First-principles data

- O vacancy near the interface of ZrO2/SiO2 on the (001) surface of Si, 1.7 Å on the a-SiO2 side of interface 3, the second one between SiO2 and ZrO2, site bonded to 2 Si atoms: r2SCAN meta-GGA (remark: one site in one model; shallow levels aren't counted) thermodynamically stable charge state across the entire band gap of Si 0.00 e
- P in the Si dangling-bond site backed by two Si and one O, near the interface between HfSiO4 and Si(001), interface 1 (HfSiO4 on the upper Si(001) face), 0.7 Å into the Si: r2SCAN meta-GGA (remark: one site in one model; shallow levels aren't counted) thermodynamically stable charge state across the entire band gap of Si 0.00 e